Simulation summary

[PBE] ScGe3B3 in R3m, no. 160: density of states within about 0.2 eV of the Fermi energy = 0.484 states/eV per atom
[PBEsol] L12 Pd3Fe in Pm-3m, no. 221, +2.4% biaxial strain in the (001) plane: density of states within about 0.2 eV of the Fermi energy = 0.950 states/eV per atom, average vF = 2.965 10⁵ m/s, spin polarisation near the Fermi level = -47.50 %, highest spin moment of any atom = 3.261 Bohr magnetons, strain-induced change in total energy = 9.950 meV per atom, average in-plane normal stress (+ tensile, − compressive) = 4.467 GPa; vs experiment: unstrained Pd3Fe (Cu3Au type, Pm-3m): ordered moment 2.7 μB (for Fe)
[PBEsol] AuGaTe2 in R-3m: density of states within about 0.2 eV of the Fermi energy = 0.486 states/eV per atom, average vF = 8.943 10⁵ m/s
[LDA] Zr2VWS8, 2D sheet (remark: not the ground state): density of states within about 0.2 eV of the Fermi energy = 0.602 states/eV per atom